PET-OMat-S (machine-learned potential) gives the (110) surface of Tl3In2I5 in C2/m (9.2 Å film) a surface formation energy of 0.10 J m⁻². PET-OMat-S (machine-learned potential) gives the Ga2Ba3Ge2(010) surface in Immm (t_film = 7.5 Å) a surface formation energy of 0.58 J m⁻². HSE06 predicts that the (100) surface of WSi2C3 in I-4m2 (6.2 Å film) (remark: doubtful: it includes the strain energy of another functional's geometry) has a surface formation energy of 1.75 J m⁻². PET-OMat-S (machine-learned potential) predicts that the AlInScN3(010) surface in C2/c (t_film = 4.7 Å) has a surface formation energy of 1.90 J m⁻².